Relaxed structures from a DFT study of the reaction W(CO)6 → W(CO)5* + CO (neutral ligand's displacement) on hydroxylated monoclinic HfO2(-111), with 2.3 terminal OH and 2.3 bridging OH per nm²

They can include metastable forms and reference structures, such as a clean host or a free molecule. Learned potentials proposed many of the starting structures, and made any amorphous part.

A slab (C6H12Hf36O84W), relaxed in r2SCAN+rVV10 with the first 45 atoms held:
139
Lattice="11.8704 0 0 -4.9449 11.0328 0 0 0 30" pbc="T T F"
H 5.751 0.775 6.004
H 0.148 4.439 6
H 6.411 8.122 6.001
O 6.536 0.742 6.556
O 0.933 4.409 6.553
O 7.196 8.091 6.554
H 7.313 2.317 6.789
H 1.708 5.995 6.787
H -3.897 9.674 6.787
O 7.827 3.063 7.194
O 2.221 6.74 7.193
O -3.384 10.418 7.194
O 10.59 0.437 7.717
O 4.985 4.115 7.717
O -0.62 7.793 7.717
O 4.18 0.523 7.891
O -1.425 4.201 7.891
O 4.84 7.878 7.891
O 1.743 1.992 8.309
Hf 9.5 2.307 8.263
O 8.008 5.67 8.308
Hf 3.895 5.984 8.263
O 2.403 9.348 8.307
Hf -1.71 9.662 8.263
Hf 6.26 0.164 8.485
O 8.253 0.694 8.528
Hf 3.756 2.563 8.468
Hf 0.655 3.841 8.484
O 2.648 4.372 8.528
Hf -1.849 6.241 8.467
Hf 6.92 7.519 8.484
O -2.957 8.05 8.527
Hf 4.416 9.918 8.467
Hf 0.508 0.409 8.787
Hf 6.774 4.087 8.787
Hf 1.168 7.764 8.787
O 5.817 2.115 9.188
O 0.213 5.793 9.187
O 6.478 9.47 9.187
O -0.555 2.245 9.378
O 5.71 5.923 9.378
O 0.105 9.6 9.378
O 8.502 3.201 9.729
O 2.897 6.879 9.728
O -2.708 10.556 9.728
O 3.7 2.771 10.44
O -1.904 6.443 10.433
O 4.357 10.119 10.431
O 6.611 0.153 10.789
O 1.012 3.826 10.795
O 7.273 7.501 10.783
O 0.205 0.304 10.939
O 6.471 3.975 10.941
O 0.864 7.651 10.938
Hf 5.484 1.984 11.305
Hf -0.11 5.653 11.295
Hf 6.152 9.33 11.291
Hf 5.997 5.953 11.544
Hf 0.392 9.633 11.544
O 4.224 0.414 11.617
Hf -0.268 2.282 11.564
O -1.381 4.091 11.608
O 4.884 7.767 11.613
O 9.625 1.681 11.683
O 4.021 5.357 11.682
O -1.583 9.038 11.675
Hf 8.518 3.496 11.751
Hf 2.905 7.17 11.752
Hf -2.701 10.854 11.751
Hf 8.36 0.114 11.977
Hf 2.761 3.792 12.003
Hf -2.847 7.477 11.977
O 2.426 9.146 12.348
O 1.765 1.796 12.362
O 8.038 5.471 12.35
O 7.239 1.954 12.513
O 1.63 5.626 12.515
O -3.975 9.309 12.493
O -1.052 6.681 12.844
O 5.208 10.357 12.835
O 4.55 2.996 12.872
O -0.285 2.558 13.598
O 5.99 6.219 13.572
O 0.382 9.895 13.575
O 8.826 3.532 13.931
O 3.195 7.208 13.92
O -2.408 10.871 13.913
O 2.429 3.659 14.103
O -3.181 7.35 14.066
O 3.074 11.001 14.069
Hf 1.463 1.68 14.511
Hf 7.739 5.365 14.496
Hf 2.13 9.036 14.508
O 6.258 8.739 14.728
O 5.602 1.397 14.781
Hf 7.599 1.923 14.767
O -0.016 5.071 14.783
Hf 1.982 5.605 14.812
Hf -1.113 6.901 14.804
Hf -3.62 9.283 14.794
Hf 5.155 10.558 14.795
Hf 4.491 3.21 14.857
O 0.24 0.089 14.996
O 6.528 3.773 14.981
Hf 5.003 7.147 15.028
O 0.903 7.452 15.006
Hf -0.604 10.822 15.035
Hf -1.264 3.474 15.098
O 9.665 1.532 15.366
O 4.059 5.263 15.398
O -1.549 8.928 15.412
O 3.253 1.64 15.566
O -2.355 5.387 15.557
O 3.923 9.02 15.574
O 0.443 2.696 16.107
O 6.678 6.384 16.108
O 1.076 10.064 16.101
H 0.956 3.441 16.516
H 7.192 7.15 16.485
H 1.598 10.812 16.489
O 7.37 1.32 16.726
O 1.725 5.008 16.745
O 7.953 8.687 16.718
H 8.231 1.153 17.121
H 2.533 4.96 17.262
H -3.142 8.649 17.282
O 5.044 3.289 17.36
O 9.732 3.472 17.522
C 5.894 3.491 18.107
C 8.835 3.597 18.234
O 7.33 6.954 19.198
C 7.307 5.818 19.294
W 7.304 3.778 19.55
C 7.323 1.744 19.819
O 7.343 0.613 19.969
C 5.787 3.964 20.928
C 8.664 3.975 21.076
O 4.95 4.073 21.696
O 9.411 4.069 21.933

A slab (C6H12Hf36O84W), relaxed in r2SCAN+rVV10 with the first 45 atoms held:
139
Lattice="11.8704 0 0 -4.9449 11.0328 0 0 0 30" pbc="T T F"
H 5.751 0.775 6.004
H 0.148 4.439 6
H 6.411 8.122 6.001
O 6.536 0.742 6.556
O 0.933 4.409 6.553
O 7.196 8.091 6.554
H 7.313 2.317 6.789
H 1.708 5.995 6.787
H -3.897 9.674 6.787
O 7.827 3.063 7.194
O 2.221 6.74 7.193
O -3.384 10.418 7.194
O 10.59 0.437 7.717
O 4.985 4.115 7.717
O -0.62 7.793 7.717
O 4.18 0.523 7.891
O -1.425 4.201 7.891
O 4.84 7.878 7.891
O 1.743 1.992 8.309
Hf 9.5 2.307 8.263
O 8.008 5.67 8.308
Hf 3.895 5.984 8.263
O 2.403 9.348 8.307
Hf -1.71 9.662 8.263
Hf 6.26 0.164 8.485
O 8.253 0.694 8.528
Hf 3.756 2.563 8.468
Hf 0.655 3.841 8.484
O 2.648 4.372 8.528
Hf -1.849 6.241 8.467
Hf 6.92 7.519 8.484
O -2.957 8.05 8.527
Hf 4.416 9.918 8.467
Hf 0.508 0.409 8.787
Hf 6.774 4.087 8.787
Hf 1.168 7.764 8.787
O 5.817 2.115 9.188
O 0.213 5.793 9.187
O 6.478 9.47 9.187
O -0.555 2.245 9.378
O 5.71 5.923 9.378
O 0.105 9.6 9.378
O 8.502 3.201 9.729
O 2.897 6.879 9.728
O -2.708 10.556 9.728
O 3.698 2.771 10.437
O -1.903 6.444 10.435
O 4.358 10.121 10.433
O 6.611 0.148 10.787
O 1.013 3.827 10.792
O 7.273 7.503 10.786
O 0.206 0.299 10.938
O 6.469 3.98 10.941
O 0.867 7.653 10.939
Hf 5.486 1.982 11.302
Hf -0.11 5.653 11.296
Hf 6.151 9.331 11.293
Hf -0.266 2.278 11.544
Hf 0.392 9.632 11.543
O 4.222 0.412 11.615
O -1.379 4.092 11.615
Hf 5.995 5.958 11.559
O 4.883 7.769 11.611
O 9.626 1.682 11.674
Hf 8.511 3.496 11.749
O 4.022 5.358 11.687
O -1.585 9.035 11.675
Hf 2.909 7.171 11.753
Hf -2.7 10.847 11.752
Hf 8.36 0.123 11.98
Hf 2.763 3.791 11.999
Hf -2.849 7.474 11.983
O 1.77 1.79 12.358
O 8.035 5.474 12.351
O 2.43 9.148 12.356
O 7.235 1.956 12.499
O 1.635 5.629 12.514
O -3.98 9.301 12.507
O -1.051 6.681 12.847
O 5.212 10.36 12.844
O 4.547 2.993 12.862
O -0.281 2.536 13.574
O 5.986 6.238 13.591
O 0.379 9.895 13.574
O 8.812 3.521 13.914
O 3.209 7.207 13.935
O -2.412 10.86 13.912
O 2.425 3.653 14.099
O -3.172 7.34 14.08
O 3.081 11.031 14.071
Hf 1.466 1.67 14.506
Hf 7.738 5.359 14.495
Hf 2.13 9.043 14.504
O 5.599 1.39 14.77
Hf 7.59 1.933 14.799
Hf 4.488 3.201 14.846
O 0 5.071 14.754
Hf 1.994 5.606 14.804
Hf -1.105 6.887 14.809
O 6.256 8.749 14.779
Hf -3.62 9.275 14.806
Hf 5.154 10.579 14.802
O 0.246 0.089 15.012
Hf -1.256 3.47 15.034
O 6.513 3.776 14.977
O 0.907 7.452 15.004
Hf -0.605 10.818 15.035
Hf 4.999 7.159 15.08
O 9.668 1.57 15.408
O 4.064 5.241 15.402
O -1.545 8.922 15.419
O 3.915 9.061 15.542
O 3.243 1.626 15.556
O -2.336 5.338 15.562
O 0.418 2.709 16.101
O 6.734 6.37 16.092
O 1.08 10.071 16.103
H 0.936 3.456 16.498
H 7.249 7.135 16.471
H 1.596 10.817 16.5
O 1.717 5.021 16.744
O 7.987 8.657 16.743
O 7.342 1.374 16.75
H 8.177 1.289 17.219
H -3.063 8.604 17.241
O 4.901 3.102 17.325
H 2.528 4.963 17.254
O 4.502 7.254 17.606
C 5.17 3.8 18.197
C 4.9 6.514 18.396
O 8.556 5.456 18.586
C 7.485 5.343 18.957
W 5.568 5.112 19.681
C 3.677 4.857 20.43
O 2.623 4.708 20.841
C 6.244 3.576 20.885
C 5.954 6.537 21.123
O 6.609 2.709 21.529
O 6.166 7.34 21.905

A slab (C6H12Hf36O84W), relaxed in r2SCAN+rVV10 with the first 45 atoms held:
139
Lattice="11.8704 0 0 -4.9449 11.0328 0 0 0 30" pbc="T T F"
H 5.751 0.775 6.004
H 0.148 4.439 6
H 6.411 8.122 6.001
O 6.536 0.742 6.556
O 0.933 4.409 6.553
O 7.196 8.091 6.554
H 7.313 2.317 6.789
H 1.708 5.995 6.787
H -3.897 9.674 6.787
O 7.827 3.063 7.194
O 2.221 6.74 7.193
O -3.384 10.418 7.194
O 10.59 0.437 7.717
O 4.985 4.115 7.717
O -0.62 7.793 7.717
O 4.18 0.523 7.891
O -1.425 4.201 7.891
O 4.84 7.878 7.891
O 1.743 1.992 8.309
Hf 9.5 2.307 8.263
O 8.008 5.67 8.308
Hf 3.895 5.984 8.263
O 2.403 9.348 8.307
Hf -1.71 9.662 8.263
Hf 6.26 0.164 8.485
O 8.253 0.694 8.528
Hf 3.756 2.563 8.468
Hf 0.655 3.841 8.484
O 2.648 4.372 8.528
Hf -1.849 6.241 8.467
Hf 6.92 7.519 8.484
O -2.957 8.05 8.527
Hf 4.416 9.918 8.467
Hf 0.508 0.409 8.787
Hf 6.774 4.087 8.787
Hf 1.168 7.764 8.787
O 5.817 2.115 9.188
O 0.213 5.793 9.187
O 6.478 9.47 9.187
O -0.555 2.245 9.378
O 5.71 5.923 9.378
O 0.105 9.6 9.378
O 8.502 3.201 9.729
O 2.897 6.879 9.728
O -2.708 10.556 9.728
O 3.699 2.769 10.437
O -1.905 6.444 10.432
O 4.359 10.125 10.435
O 6.612 0.152 10.789
O 1.012 3.824 10.791
O 7.274 7.505 10.785
O 0.205 0.3 10.938
O 6.468 3.975 10.94
O 0.866 7.657 10.941
Hf 5.487 1.981 11.302
Hf -0.111 5.652 11.293
Hf 6.151 9.334 11.295
Hf -0.267 2.277 11.547
Hf 5.998 5.954 11.543
O 4.222 0.412 11.612
O -1.38 4.089 11.612
O 4.884 7.77 11.61
Hf 0.391 9.637 11.557
O 9.625 1.68 11.677
O 4.022 5.36 11.684
Hf 2.905 7.177 11.75
O -1.583 9.036 11.685
Hf 8.512 3.492 11.752
Hf -2.696 10.851 11.753
Hf 8.358 0.12 11.986
Hf 2.762 3.793 11.994
Hf -2.849 7.472 11.981
O 8.037 5.467 12.347
O 1.769 1.791 12.359
O 2.427 9.156 12.353
O 7.233 1.949 12.513
O 1.633 5.63 12.506
O -3.973 9.308 12.504
O -1.057 6.675 12.84
O 5.209 10.361 12.848
O 4.546 2.99 12.862
O -0.283 2.534 13.58
O 5.996 6.231 13.567
O 0.385 9.916 13.593
O 8.816 3.521 13.919
O 3.197 7.219 13.912
O -2.399 10.88 13.933
O 2.422 3.663 14.088
O -3.189 7.326 14.073
O 3.087 11.021 14.088
Hf 1.471 1.681 14.511
Hf 7.74 5.361 14.5
Hf 2.131 9.042 14.507
O 6.262 8.754 14.746
O 5.59 1.394 14.809
Hf 7.586 1.931 14.804
Hf 4.489 3.225 14.84
O -0.005 5.063 14.752
Hf 1.986 5.614 14.792
Hf -1.112 6.881 14.801
Hf -3.614 9.277 14.792
Hf 5.159 10.569 14.81
O 0.246 0.094 15.007
Hf -1.258 3.466 15.042
O 6.514 3.778 14.951
Hf 5.007 7.154 15.023
O 0.903 7.451 14.997
Hf -0.61 10.818 15.082
O 9.659 1.568 15.42
O 4.053 5.275 15.374
O -1.539 8.886 15.356
O 3.244 1.676 15.573
O -2.344 5.338 15.576
O 3.928 9.024 15.572
O 0.421 2.71 16.11
O 6.678 6.386 16.097
O 1.113 10.057 16.108
H 0.94 3.462 16.498
H 7.199 7.132 16.494
H 1.628 10.809 16.496
O 1.728 5.013 16.732
O -3.879 8.692 16.727
O 7.323 1.375 16.765
H 8.157 1.303 17.239
H 2.545 4.988 17.237
H -3.067 8.638 17.238
O 4.962 3.398 17.327
O -1.361 10.656 17.559
C 4.814 2.785 18.287
C 3.869 0.294 18.452
O 7.4 0.454 19.809
C 6.338 0.867 19.826
W 4.418 1.604 19.877
C 2.503 2.35 19.912
O 1.441 2.763 19.917
C 5.017 3.067 21.207
C 3.94 0.288 21.391
O 5.351 3.892 21.918
O -1.281 10.577 22.211

A slab (C6H12Hf36O84W), relaxed in r2SCAN+rVV10 with the first 45 atoms held:
139
Lattice="11.8704 0 0 -4.9449 11.0328 0 0 0 30" pbc="T T F"
H 5.751 0.775 6.004
H 0.148 4.439 6
H 6.411 8.122 6.001
O 6.536 0.742 6.556
O 0.933 4.409 6.553
O 7.196 8.091 6.554
H 7.313 2.317 6.789
H 1.708 5.995 6.787
H -3.897 9.674 6.787
O 7.827 3.063 7.194
O 2.221 6.74 7.193
O -3.384 10.418 7.194
O 10.59 0.437 7.717
O 4.985 4.115 7.717
O -0.62 7.793 7.717
O 4.18 0.523 7.891
O -1.425 4.201 7.891
O 4.84 7.878 7.891
O 1.743 1.992 8.309
Hf 9.5 2.307 8.263
O 8.008 5.67 8.308
Hf 3.895 5.984 8.263
O 2.403 9.348 8.307
Hf -1.71 9.662 8.263
Hf 6.26 0.164 8.485
O 8.253 0.694 8.528
Hf 3.756 2.563 8.468
Hf 0.655 3.841 8.484
O 2.648 4.372 8.528
Hf -1.849 6.241 8.467
Hf 6.92 7.519 8.484
O -2.957 8.05 8.527
Hf 4.416 9.918 8.467
Hf 0.508 0.409 8.787
Hf 6.774 4.087 8.787
Hf 1.168 7.764 8.787
O 5.817 2.116 9.188
O 0.213 5.793 9.187
O 6.478 9.47 9.187
O -0.556 2.245 9.378
O 5.71 5.923 9.378
O 0.104 9.6 9.378
O 8.502 3.201 9.728
O 2.897 6.879 9.728
O -2.708 10.556 9.728
O 3.701 2.765 10.433
O -1.908 6.442 10.431
O 4.36 10.125 10.439
O 6.617 0.148 10.794
O 1.008 3.823 10.783
O 7.271 7.508 10.789
O 0.205 0.298 10.94
O 6.47 3.974 10.938
O 0.865 7.659 10.939
Hf 5.495 1.975 11.295
Hf -0.113 5.653 11.291
Hf 6.145 9.339 11.305
Hf -0.269 2.275 11.544
Hf 5.997 5.955 11.544
O 4.224 0.413 11.607
O -1.382 4.089 11.613
O 4.884 7.769 11.617
Hf 0.392 9.637 11.563
O 9.626 1.679 11.682
O 4.021 5.361 11.675
O -1.586 9.036 11.683
Hf 8.51 3.492 11.752
Hf 2.904 7.176 11.751
Hf -2.693 10.851 11.751
Hf 8.367 0.114 12.003
Hf 2.758 3.8 11.977
Hf -2.85 7.469 11.978
O 1.773 1.793 12.35
O 8.032 5.468 12.349
O 2.425 9.151 12.363
O 7.235 1.947 12.515
O 1.629 5.631 12.493
O -3.972 9.309 12.512
O 4.553 3.004 12.844
O -1.058 6.679 12.836
O 5.21 10.351 12.872
O -0.275 2.542 13.572
O 5.987 6.217 13.575
O 0.375 9.913 13.598
O 8.8 3.53 13.92
O 3.197 7.193 13.913
O -2.385 10.887 13.931
O 2.424 3.673 14.066
O -3.191 7.324 14.07
O 3.089 11.014 14.103
Hf 1.474 1.688 14.495
Hf 7.735 5.359 14.508
Hf 2.122 9.035 14.512
O -0.007 5.062 14.732
O 5.589 1.394 14.782
Hf 7.587 1.928 14.812
Hf 4.493 3.224 14.804
Hf 1.985 5.605 14.795
Hf -1.11 6.88 14.796
O 6.262 8.752 14.781
Hf -3.612 9.279 14.768
Hf 5.151 10.565 14.857
O 0.262 0.095 14.98
Hf -1.263 3.469 15.028
O 6.508 3.774 15.006
Hf 5.001 7.145 15.035
O 0.9 7.444 14.997
Hf -0.604 10.829 15.096
O 9.664 1.586 15.4
O 4.057 5.25 15.412
O -1.546 8.889 15.367
O 3.25 1.709 15.555
O -2.343 5.342 15.574
O 3.912 8.994 15.566
O 0.413 2.705 16.107
O 6.681 6.386 16.101
O 1.1 10.052 16.108
H 0.928 3.47 16.485
H 7.203 7.135 16.489
H 1.614 10.797 16.516
O 7.329 1.331 16.745
O 1.692 5.006 16.72
O -3.841 8.676 16.727
H -2.979 8.51 17.122
H 8.137 1.282 17.262
H 2.474 4.968 17.276
O 5.702 10.627 17.353
O -1.503 10.836 17.533
C 6.542 10.824 18.113
C -2.4 10.969 18.245
O 0.889 3.272 19.197
C 0.931 2.137 19.297
W 1.012 0.099 19.564
C -3.861 9.099 19.836
O 8.052 7.969 19.983
C 11.362 0.228 20.944
C 2.371 0.361 21.082
O 10.525 0.295 21.715
O 3.119 0.502 21.932

A slab (C5H12Hf36O83W), relaxed in r2SCAN+rVV10 with the first 45 atoms held:
137
Lattice="11.8704 0 0 -4.9449 11.0328 0 0 0 30" pbc="T T F"
H 5.751 0.775 6.004
H 0.148 4.439 6
H 6.411 8.122 6.001
O 6.536 0.742 6.556
O 0.933 4.409 6.553
O 7.196 8.091 6.554
H 7.313 2.317 6.789
H 1.708 5.995 6.787
H -3.897 9.674 6.787
O 7.827 3.063 7.194
O 2.221 6.74 7.193
O -3.384 10.418 7.194
O 10.59 0.437 7.717
O 4.985 4.115 7.717
O -0.62 7.793 7.717
O 4.18 0.523 7.891
O -1.425 4.201 7.891
O 4.84 7.878 7.891
O 1.743 1.992 8.309
Hf 9.5 2.307 8.263
O 8.008 5.67 8.308
Hf 3.895 5.984 8.263
O 2.403 9.348 8.307
Hf -1.71 9.662 8.263
Hf 6.26 0.164 8.485
O 8.253 0.694 8.528
Hf 3.756 2.563 8.468
Hf 0.655 3.841 8.484
O 2.648 4.372 8.528
Hf -1.849 6.241 8.467
Hf 6.92 7.519 8.484
O -2.957 8.05 8.527
Hf 4.416 9.918 8.467
Hf 0.508 0.409 8.787
Hf 6.774 4.087 8.787
Hf 1.168 7.764 8.787
O 5.817 2.115 9.188
O 0.213 5.793 9.187
O 6.478 9.47 9.187
O -0.555 2.245 9.378
O 5.71 5.923 9.378
O 0.105 9.6 9.378
O 8.502 3.201 9.729
O 2.897 6.879 9.728
O -2.708 10.556 9.728
O 3.699 2.781 10.441
O -1.903 6.438 10.43
O 4.357 10.121 10.432
O 6.612 0.152 10.79
O 1.016 3.825 10.797
O 7.272 7.5 10.782
O 0.207 0.307 10.941
O 6.469 3.978 10.941
O 0.864 7.651 10.937
Hf 5.482 1.988 11.308
Hf -0.102 5.648 11.291
Hf 6.148 9.332 11.291
Hf 5.995 5.955 11.549
Hf 0.393 9.634 11.544
O 4.222 0.414 11.606
Hf -0.267 2.286 11.57
O -1.379 4.089 11.604
O 4.882 7.766 11.612
O 9.631 1.678 11.687
Hf 8.521 3.487 11.746
O 4.025 5.36 11.697
O -1.585 9.037 11.672
Hf -2.699 10.858 11.746
Hf 2.901 7.17 11.752
Hf 8.359 0.115 11.981
Hf 2.763 3.796 12.018
Hf -2.844 7.478 11.963
O 8.043 5.463 12.342
O 2.427 9.144 12.348
O 1.766 1.801 12.365
O 7.244 1.955 12.505
O 1.631 5.628 12.519
O -3.979 9.311 12.49
O -1.049 6.671 12.834
O 5.205 10.348 12.84
O 4.537 2.988 12.871
O -0.276 2.58 13.61
O 6.024 6.253 13.585
O 0.377 9.895 13.572
O 8.836 3.538 13.935
O 3.207 7.217 13.927
O -2.406 10.866 13.894
O -3.181 7.354 14.046
O 2.424 3.662 14.135
O 3.07 11.001 14.069
Hf 1.465 1.67 14.502
Hf 7.763 5.354 14.461
Hf 2.13 9.05 14.509
O 6.263 8.723 14.748
O 5.604 1.39 14.758
Hf 7.601 1.92 14.784
O 0.002 5.077 14.849
Hf 2.004 5.616 14.85
Hf -1.1 6.918 14.784
Hf -3.619 9.286 14.758
Hf 5.152 10.558 14.802
Hf 4.487 3.196 14.869
O 6.529 3.783 14.946
O 0.242 0.082 14.982
Hf 4.982 7.147 15.026
O 0.905 7.463 14.981
Hf -0.602 10.827 15.039
Hf -1.269 3.478 15.12
O 9.678 1.524 15.334
O 4.111 5.253 15.345
O -1.559 8.93 15.404
O 3.242 1.611 15.549
O -2.34 5.417 15.517
O 3.924 9.019 15.575
O 0.444 2.671 16.13
O 1.077 10.069 16.097
O 6.749 6.41 16.195
H 7.253 7.268 16.425
H 1.593 10.816 16.501
H 0.994 3.323 16.599
O 7.344 1.332 16.713
O 7.952 8.659 16.693
O 1.909 5.304 16.825
H 8.143 1.274 17.244
H -3.119 8.639 17.227
O 4.89 3.152 17.299
O 9.476 3.479 17.412
H 1.158 5.569 17.36
C 5.662 3.944 17.653
C 8.533 4.129 17.666
W 7.022 5.299 18.217
C 8.505 6.611 18.751
C 5.553 6.575 18.952
O -2.481 7.264 19.078
O 4.767 7.256 19.418
C 7.129 4.458 19.997
O 7.185 3.968 21.038

A slab (C5H12Hf36O83W), relaxed in r2SCAN+rVV10 with the first 45 atoms held:
137
Lattice="11.8704 0 0 -4.9449 11.0328 0 0 0 30" pbc="T T F"
H 5.751 0.775 6.004
H 0.148 4.439 6
H 6.411 8.122 6.001
O 6.536 0.742 6.556
O 0.933 4.409 6.553
O 7.196 8.091 6.554
H 7.313 2.317 6.789
H 1.708 5.995 6.787
H -3.897 9.674 6.787
O 7.827 3.063 7.194
O 2.221 6.74 7.193
O -3.384 10.418 7.194
O 10.59 0.437 7.717
O 4.985 4.115 7.717
O -0.62 7.793 7.717
O 4.18 0.523 7.891
O -1.425 4.201 7.891
O 4.84 7.878 7.891
O 1.743 1.992 8.309
Hf 9.5 2.307 8.263
O 8.008 5.67 8.308
Hf 3.895 5.984 8.263
O 2.403 9.348 8.307
Hf -1.71 9.662 8.263
Hf 6.26 0.164 8.485
O 8.253 0.694 8.528
Hf 3.756 2.563 8.468
Hf 0.655 3.841 8.484
O 2.648 4.372 8.528
Hf -1.849 6.241 8.467
Hf 6.92 7.519 8.484
O -2.957 8.05 8.527
Hf 4.416 9.918 8.467
Hf 0.508 0.409 8.787
Hf 6.774 4.087 8.787
Hf 1.168 7.764 8.787
O 5.817 2.115 9.188
O 0.213 5.793 9.187
O 6.478 9.47 9.187
O -0.555 2.245 9.378
O 5.71 5.923 9.378
O 0.105 9.6 9.378
O 8.502 3.201 9.729
O 2.897 6.879 9.728
O -2.708 10.556 9.728
O 3.7 2.773 10.439
O -1.904 6.44 10.43
O 4.356 10.123 10.434
O 6.614 0.15 10.792
O 1.014 3.826 10.794
O 7.271 7.503 10.784
O 0.204 0.306 10.942
O 6.471 3.977 10.941
O 0.864 7.651 10.935
Hf 5.486 1.985 11.308
Hf -0.107 5.649 11.293
Hf 6.146 9.334 11.293
Hf 5.997 5.955 11.549
Hf 0.392 9.633 11.542
O 4.225 0.414 11.614
Hf -0.268 2.286 11.57
O -1.382 4.091 11.604
O 4.884 7.765 11.616
O 9.628 1.677 11.687
Hf 8.519 3.487 11.748
O 4.026 5.358 11.688
Hf 2.904 7.166 11.748
O -1.587 9.041 11.667
Hf -2.701 10.861 11.747
Hf 8.358 0.115 11.99
Hf 2.764 3.792 12.005
Hf -2.844 7.481 11.965
O 8.04 5.468 12.342
O 2.429 9.14 12.348
O 1.766 1.802 12.364
O 7.242 1.953 12.512
O 1.633 5.626 12.513
O -3.98 9.313 12.493
O -1.046 6.686 12.833
O 5.199 10.344 12.85
O 4.546 2.993 12.868
O -0.277 2.578 13.601
O 6.009 6.233 13.591
O 0.375 9.879 13.572
O 8.826 3.547 13.937
O 3.208 7.198 13.918
O -2.407 10.868 13.896
O -3.182 7.354 14.048
O 2.442 3.666 14.112
O 3.055 10.992 14.083
Hf 1.452 1.679 14.511
Hf 7.764 5.354 14.462
Hf 2.133 9.032 14.499
O 5.593 1.392 14.766
Hf 7.609 1.921 14.794
O -0.007 5.071 14.786
Hf 1.981 5.599 14.831
Hf -1.098 6.914 14.79
O 6.263 8.721 14.757
Hf -3.62 9.287 14.76
Hf 5.146 10.558 14.814
Hf 4.485 3.197 14.861
O 0.241 0.081 14.984
O 6.52 3.785 14.954
Hf 4.979 7.146 15.028
O 0.914 7.449 15.005
Hf -0.609 10.824 15.026
Hf -1.267 3.474 15.122
O 9.677 1.521 15.293
O 4.082 5.277 15.423
O -1.556 8.933 15.406
O 3.241 1.621 15.549
O -2.337 5.419 15.518
O 3.917 9.002 15.572
O 0.438 2.69 16.111
O 1.083 10.057 16.094
O 6.76 6.412 16.194
H 7.263 7.272 16.421
H 0.952 3.423 16.539
H 1.652 10.752 16.491
O 7.428 1.439 16.745
O 7.962 8.659 16.697
O 1.73 4.996 16.751
H 6.625 1.643 17.231
H -3.102 8.641 17.22
O 4.907 3.161 17.324
H 2.51 4.96 17.31
O 9.503 3.508 17.421
C 5.675 3.975 17.669
C 8.555 4.136 17.673
W 7.023 5.316 18.222
C 8.508 6.637 18.782
C 5.563 6.596 18.933
O -2.501 7.3 19.137
O 4.764 7.279 19.38
C 7.115 4.484 20.009
O 7.158 3.997 21.051

A slab (C5H12Hf36O83W), relaxed in r2SCAN+rVV10 with the first 45 atoms held:
137
Lattice="11.8704 0 0 -4.9449 11.0328 0 0 0 30" pbc="T T F"
H 5.751 0.775 6.004
H 0.148 4.439 6
H 6.411 8.122 6.001
O 6.536 0.742 6.556
O 0.933 4.409 6.553
O 7.196 8.091 6.554
H 7.313 2.317 6.789
H 1.708 5.995 6.787
H -3.897 9.674 6.787
O 7.827 3.063 7.194
O 2.221 6.74 7.193
O -3.384 10.418 7.194
O 10.59 0.437 7.717
O 4.985 4.115 7.717
O -0.62 7.793 7.717
O 4.18 0.523 7.891
O -1.425 4.201 7.891
O 4.84 7.878 7.891
O 1.743 1.992 8.309
Hf 9.5 2.307 8.263
O 8.008 5.67 8.308
Hf 3.895 5.984 8.263
O 2.403 9.348 8.307
Hf -1.71 9.662 8.263
Hf 6.26 0.164 8.485
O 8.253 0.694 8.528
Hf 3.756 2.563 8.468
Hf 0.655 3.841 8.484
O 2.648 4.372 8.528
Hf -1.849 6.241 8.467
Hf 6.92 7.519 8.484
O -2.957 8.05 8.527
Hf 4.416 9.918 8.467
Hf 0.508 0.409 8.787
Hf 6.774 4.087 8.787
Hf 1.168 7.764 8.787
O 5.817 2.116 9.188
O 0.213 5.793 9.187
O 6.478 9.47 9.187
O -0.556 2.245 9.378
O 5.71 5.923 9.378
O 0.104 9.6 9.378
O 8.502 3.201 9.728
O 2.897 6.879 9.728
O -2.708 10.556 9.728
O 3.699 2.767 10.433
O -1.905 6.447 10.432
O 4.363 10.128 10.44
O 6.618 0.144 10.794
O 1.01 3.824 10.782
O 7.272 7.521 10.793
O 0.206 0.294 10.944
O 6.468 3.979 10.941
O 0.863 7.655 10.937
Hf 5.495 1.978 11.295
Hf -0.111 5.652 11.291
Hf 6.142 9.339 11.307
Hf -0.265 2.276 11.545
Hf 0.392 9.632 11.545
O 4.223 0.413 11.609
O -1.379 4.09 11.605
Hf 5.992 5.965 11.563
O 4.879 7.769 11.603
O 9.632 1.676 11.687
Hf 8.512 3.495 11.744
O 4.024 5.357 11.686
O -1.595 9.039 11.674
Hf 2.908 7.169 11.756
Hf -2.697 10.853 11.75
Hf 8.371 0.112 12.002
Hf 2.756 3.794 11.983
Hf -2.851 7.473 11.979
O 8.032 5.483 12.33
O 1.776 1.791 12.351
O 2.426 9.142 12.359
O 7.242 1.951 12.498
O 1.633 5.627 12.498
O -3.987 9.308 12.546
O 4.546 2.999 12.84
O -1.057 6.683 12.837
O 5.211 10.326 12.89
O -0.259 2.553 13.566
O 5.994 6.266 13.597
O 0.361 9.882 13.574
O 8.807 3.55 13.894
O 3.212 7.185 13.935
O -2.405 10.877 13.918
O 2.424 3.654 14.08
O -3.174 7.345 14.083
O 3.07 11.017 14.087
Hf 1.472 1.686 14.511
Hf 7.745 5.354 14.472
Hf 2.125 9.032 14.504
O 5.592 1.387 14.732
O 0.001 5.075 14.72
Hf 7.591 1.939 14.784
Hf 4.493 3.207 14.803
Hf 1.995 5.599 14.803
Hf -1.098 6.882 14.797
Hf -3.625 9.292 14.77
O 6.279 8.756 14.941
Hf 5.131 10.59 14.875
O 0.253 0.097 15.007
Hf -1.258 3.482 15.019
O 6.506 3.77 14.959
O 0.902 7.448 15
Hf -0.593 10.832 15.038
Hf 4.985 7.134 15.125
O 9.659 1.611 15.317
O 4.072 5.216 15.386
O -1.564 8.922 15.426
O 3.897 9.02 15.529
O 3.26 1.658 15.575
O -2.329 5.346 15.557
O 0.41 2.717 16.095
O 6.767 6.308 16.074
O 1.073 10.072 16.096
H 0.925 3.459 16.507
H 7.307 6.993 16.507
H 1.596 10.821 16.49
O 7.327 1.336 16.705
O 1.703 5.028 16.727
O -3.696 8.721 16.85
H -2.753 8.64 17.045
H 8.108 1.265 17.26
H 2.47 5.027 17.305
O 5.142 10.941 17.383
O 4.578 7.189 17.571
C 5.877 10.245 17.962
C 5.495 7.723 18.069
W 6.988 8.82 18.76
C 7.992 7.113 19.379
C -3.454 10.181 19.431
O 8.484 6.137 19.707
O -2.734 10.976 19.818
C 6.056 8.967 20.503
O 5.515 9.062 21.514
